cleavage of adsorbed SiHCl2 into adsorbed SiCl2 and H on NbSi2(10-12)
functional: non-spin-polarized r2SCAN+rVV10//rev-vdW-DF2 in VASP
remark: the same calculation in rev-vdW-DF2 missed its lab check; these minima needn't be the lowest
E_TS − E_min, with min the local minimum just before the transition state: 0.308 eV
intrinsic reverse barrier from the local minimum adjoining the transition state on the product side: 0.290 eV

N/Al(111) with 10.9 N atoms nm⁻² adsorbed on the originally clean surface, reaction N(g) → N(surface), 0.83 nm² cell
functional: rev-vdW-DF2//r2SCAN+rVV10
remark: r2SCAN+rVV10 missed its lab check; a rebuilt layer, which a real surface needn't reach
avg. reaction energy, zero to current coverage: -7.04 eV

Br on S's site in free-standing monolayer 2H-WS2
functional: HSE06
remark: a further charge may be stable
stable charge state at midgap Fermi level: 1 e
upper limit of the stable charge-state range: 1 e
most negative thermodynamically stable charge: 0.00 e

CH3I(ads) on NiSi(111) with Ni/Si termination
functional: optB88-vdW//rev-vdW-DF2
remark: the same calculation in rev-vdW-DF2 missed its lab check on binding energies
free energy of adsorption with harmonic vibrational contributions at 200 °C and 10 Pa: 0.46 eV
free energy of adsorption with harmonic vibrational contributions at 300 °C and 10 Pa: 0.68 eV
free energy of adsorption with harmonic vibrational contributions at 400 °C and 10 Pa: 0.89 eV

amorphous In-Ga-Zn oxide (In:Ga:Zn = 1:1:4)
functional: r2SCAN
remark: a learned potential made the glass
ε_∞: 4.17
density: 5.70 g/cm³

the reaction Al(N(CH3)2)Cl2* → Al(N(CH3)2)Cl* + Cl* on Al/Ni-terminated NiAl(110)
functional: r2SCAN+rVV10//rev-vdW-DF2
remark: this method puts whole depositions too far uphill
reaction energy with each species adsorbed separately: 0.19 eV

bare molybdenum(110), reaction C6H6 → C6H5* + H* (by C-H scission), 1.12 nm² cell
functional: rev-vdW-DF2//r2SCAN+rVV10
remark: r2SCAN+rVV10 missed its lab check on barriers
barrier height measured from the adsorbed state: 0.86 eV
saddle-point energy relative to the isolated reactants: -1.65 eV

amorphous InGaZnO4 (cooled at 3 K/ps)
functional: G0W0 from r2SCAN
remark: a learned potential made the glass; larger cells give narrower gaps
calculated band gap counting localized tail states as band states: 3.06 eV

GaN, V_{Ga}-Fe_{Ga} complex, charge -3, spin 5/2, about C1 symmetry, nucleus: Fe with 4 N at 1.83 to 2.03 Å, part of the defect and with the most spin
functional: PBEsol on HSE06 geometries
remark: transition-metal guests' couplings missed their lab check; the orbital term is left out, and may be large
A_iso(⁵⁷Fe): -8.70 MHz
iron-57 axial hyperfine constant (A∥ − A_iso)/2: 0.60 MHz

hexafluorobutadiene adsorbed on TiN(111), with a full layer of O in the places of the next N, coverage 1.08 per nm², intact
functional: r2SCAN+rVV10
remark: an idealized termination
smallest interatomic distance between non-bonded adsorbate C and surface Ti atoms: 3.66 Å

amorphous Al2O3 bearing 7.2 OH groups per square nanometer, surface O atom (bonded to H and Al, and to B of the adsorbate; 0.2 Å below the adsorbate-free surface's top heavy atom) beside intact adsorbed BF3, coverage 0.90 per nm²
functional: r2SCAN ΔSCF on r2SCAN+rVV10 geometries
remark: its lab check passed, but had no case like this; one small patch, and a learned potential made the glass; the surface is metastable, as it has a lower form; a bond of the surface opens
O 1s BE (vs. E_vac of the adsorbate-free surface, one-point calibration to experiment): 539.04 eV
oxygen 1s core-electron binding energy shift (ΔCEBE) from the same level in the substrate: 3.01 eV
initial-state contribution to the substrate-referenced oxygen 1s binding-energy shift: 1.73 eV
final-state (screening) contribution to the O 1s binding energy shift from the substrate line: 1.28 eV

InP (space group F-43m) doped with 6.1×10²⁰ cm⁻³ Si occupying 3.12% of the P sublattice, periodic array of neutral dopants, at the undoped r2SCAN+rVV10 lattice, no spin-orbit coupling
functional: r2SCAN
remark: not checked against measurements
energy shift of the top of the valence band on doping, with the cores of the host atoms lined up: 0.142 eV
valence-band-edge spectral weight after doping: 89 %
Si contribution to the valence band maximum: 5.8 %
CBM energy of the doped crystal relative to the pristine CBM, after alignment at the host cores: 0.083 eV
Bloch character retained by the conduction band edge: 97 %
Si contribution to the conduction band minimum: 0.8 %

pair of neutral Si and Tl atoms in vacuum, lowest electronic state found, head-on collision, by centre-of-mass energy
functional: scalar-relativistic LDA
remark: not checked against measurements; lacks spin-orbit coupling, which matters here
classical turning point at 1 eV: 1.866 Å
classical turning point at 3 eV: 1.761 Å
classical turning point at 10 eV: 1.569 Å
classical turning point at 30 eV: 1.336 Å
classical turning point at 100 eV: 1.063 Å

rearrangement of surface-bound C6 from its cyclic to its open-chain isomer on the Al-terminated (110) facet of Al3Ti, chain-C6: a chain of bare carbon atoms, ring-C6: a ring of bare carbon atoms
functional: rev-vdW-DF2
remark: the surface itself rearranges
C–C distance at the transition state (breaking bond): 2.18 Å
rigid-slab imaginary frequency at the first-order saddle point, given as a positive number: 140 1/cm
q_Bader(ads) at the TS: -5.33 e
ZPE correction to E_a,fwd: -0.12 eV

amorphous Ga-Zn oxide (Ga:Zn = 1:2), O atom (bonded to 1 Ga and 2 Zn at 1.79 to 1.97 Å), defect-free, quenched sample 2
functional: r2SCAN
remark: such values missed their lab check; a learned potential made the glass
¹⁷O QCC (C_Q): 4.08 MHz
electric-field-gradient (EFG) asymmetry η: 0.45

amorphous In-Ga-Zn-O (In:Ga:Zn = 4:2:3), In atom (neighbours O at 2.01, 2.08, 2.23 and 2.31 Å; H at 1.84 Å; nearest metal Ga at 3.10 Å; 1.84 Å from the defect) at an O vacancy holding two H (charge +2; as one H on metal and a hydroxyl; the missing O was bonded to 3 In; nearest metals In at 2.0 Å, In at 2.2 Å, In at 2.2 Å, Ga at 3.0 Å and Zn at 3.1 Å)
functional: r2SCAN ΔSCF
remark: not checked against measurements; a learned potential made the glass; without the cell's charged background, about 0.2 eV higher per unit of positive charge
E_B(In 3d) − ⟨E_B(In 3d, defect-free film)⟩: 0.42 eV

I-doped stepped Rh(211) (one dopant atom on the Rh site 2.2 Å below the surface)
functional: rev-vdW-DF2
remark: metastable, as a structure with a displaced host atom lies over 1 eV lower
h_I above the clean-surface top atomic plane: -2.03 Å
off-site relaxation distance of iodine: 0.21 Å
r(I–nearest Rh): 2.60 Å
AIM atomic charge q_I: 0.41 e
maximum displacement of the host atoms: 0.17 Å

the aqueous reaction H2O + SiH2(OH)(GeH3) → SiH2(OH)2 + GeH4, undissociated molecules at 1 mol/L in pure water, no explicit solvent
functional: ωB97M-V/SMD//B3LYP-D4
remark: checked against only a few measurements
G(products) − G(reactants) at 25 °C: -102.4 kJ mol⁻¹
electronic energy of reaction: -87.8 kJ mol⁻¹

reaction Ru(EtCp)(dmpd)* + H* → Ru(dmpd)* + EtCpH* on Ru(10-15), EtCpH: 1-ethylcyclopentadiene, dmpd: 2,4-dimethylpentadienyl
functional: r2SCAN+rVV10//rev-vdW-DF2
remark: the same calculation in rev-vdW-DF2 missed its lab check; the path may rise further; the barrier may be far too high, as the path may not begin at the reactant's lowest pose; only an estimate, as no saddle converged
barrier height from the separately adsorbed reactants: 1.96 eV

the gas-phase reaction Ni(Me-amd)2 → Ni(Me-amd) + Me-amd, Me-amd: N,N'-dimethylacetamidinato
functional: CCSD(T)//PBE0-D3(BJ)
remark: not checked against measurements; the program warned about an electronic state
bond dissociation energy at 298 K (as an enthalpy): 407.0 kJ mol⁻¹

Nb2B3 (space group Cmcm), r2SCAN structure, axes c < a < b
functional: LAK + Boltzmann transport with a constant mean free path
remark: the same calculation in r2SCAN missed its lab check
Hall carrier density at 295 K from the absolute value of the average Hall coefficient: 12.8 ×10²² cm⁻³
295 K Hall mobility per nm of MFP: 0.450 cm2/V·s

an isolated pair of neutral Sc and In atoms, lowest electronic state found, spin-unrestricted
functional: scalar-relativistic r2SCAN
net number of unpaired electrons at 0.7 Å: 4
net number of unpaired electrons at 0.8 Å: 4
net number of unpaired electrons at 0.9 Å: 4
net number of unpaired electrons at 1 Å: 4
net number of unpaired electrons at 1.1 Å: 4
net number of unpaired electrons at 1.2 Å: 4

non-crystalline Al2O3 layer over a non-crystalline SiO2 underlayer, O atom (bonded to 2 Al at 1.73 to 1.74 Å with an angle of 104°; 5.4 Å into the amorphous Al2O3 from the interface) in a stack
functional: HSE06 ΔSCF
remark: atoms' shifts narrowly missed their lab check; one small model of the interface
O 1s binding energy shift relative to the average inside the amorphous Al2O3: -1.07 eV

reactant complex of the gas-phase oxidative addition MoCp(CO)(NO) + NH3 → MoH(NH2)Cp(CO)(NO), singlet
functional: ωB97M-V//ωB97X-D3(BJ) (ωB97X-V for some structures)
remark: not checked against measurements
enthalpy minus the summed enthalpies of the isolated reactants, all at 298 K: -139.2 kJ mol⁻¹

180° ferroelectric domain wall lying in the (10-10) plane of wurtzite Al0.741Mg0.130Hf0.130N, the zigzag inversion boundary IDB*, one random arrangement of 216 sites
functional: PBEsol on r2SCAN+rVV10 geometries
remark: not checked against measurements
wall energy: 166 mJ/m²
mean energy barrier for one-step propagation of a planar domain wall: 315 mJ/m²

wurtzite ZnO with Na on 8.33% of the cation sites and In on 8.33% of the cation sites, stress-free, one quasi-random Zn40Na4In4O48 cell
functional: HSE06
remark: not checked against measurements
a lattice parameter: 3.310 Å
c-axis lattice parameter: 5.255 Å

fifth transition state in the aqueous cleavage of the Si-O bond of Si(OH)F2-OSiH3 (a cluster model of SiO2) by F⁻, 6 further explicit waters, etchant at 1 mol/L, associative path; at this point: Si-O breaks
functional: ωB97M-V/SMD//B3LYP-D4
Si-O WBO (bond to leaving group): 0.14
intrinsic atomic orbital (IAO) charge on the Si center: 1.97 e
q_IAO(leaving O): -0.89 e

amorphous In-Ga-Zn-O (In:Ga:Zn = 3:1:1), Ga atom (bonded to 5 O; 3.00 Å from the defect) at interstitial H (charge -1; as a hydroxyl; nearest metals In at 2.7 Å, In at 2.7 Å, In at 2.9 Å, In at 3.0 Å and Ga at 3.0 Å)
functional: LAK on r2SCAN geometries
remark: such values missed their lab check; a learned potential made the glass; metals trap two of the electrons, and in HSE06 such forms are almost never as stable as charge +1
C_Q (e²qQ/h) of ⁷¹Ga: -7.2 MHz

bare Pt(111), reaction Mo(NtBu)2(NMe2)2 → C12H29MoN4* + H* (by C-H scission; Mo(NtBu)2(NMe2)2 = bis(tert-butylimido)bis(dimethylamido)molybdenum), 1.07 nm² cell, gas at 10 Pa
functional: transition-state theory on optB88-vdW//r2SCAN+rVV10
remark: r2SCAN+rVV10 missed its lab check on sticking probabilities; its electronic state is in doubt; with estimated vibrations
Arrhenius activation energy for reaction from the adsorbed state (250 °C): 0.72 eV
log10(k/s⁻¹) from the adsorbed state at 250 °C: 6.1
log10 k_r (reverse reaction, k_r in s⁻¹) at 250 °C: 2.0
log10 of the probability of reaction per gas-surface collision at 250 °C: 0.0

Mo vacancy next to an tellurium vacancy in free-standing monolayer 2H-MoTe2
functional: HSE06
remark: the defect holds the carrier little better than the perfect sheet does; a charge is only barely stable; such values missed their lab check
(-1/-2) defect level above the top of the valence band: 1.50 eV
(-1/-2) defect level below the bottom of the conduction band: 0.07 eV
CTL (-1/-2) w.r.t. vacuum: -3.72 eV

amorphous In2O3, O atom (bonded to 4 In; 3.17 Å from the defect) (the higher in coupling of 2 such) at an O vacancy (charge +2; the missing O was bonded to 3 In; nearest metals In at 2.2 Å, In at 2.4 Å, In at 2.6 Å, In at 3.2 Å and In at 3.6 Å)
functional: LAK on r2SCAN geometries
remark: such values missed their lab check; a learned potential made the glass
¹⁷O QCC (C_Q): -1.61 MHz

Ni (space group Fm-3m), Re on Ni's site
functional: RPBE
site-projected magnetic moment at the solute, μ_solute: 0.1 μ_B
change in total magnetic moment due to the defect: -2.4 μ_B